Simulation summary

Fe2Pd2Al (space group R-3m, #166), with the lattice vectors of Fe2Co2Al; DFT (r2SCAN) (remark: without LO-TO splitting); highest zone-center phonon 393 cm-1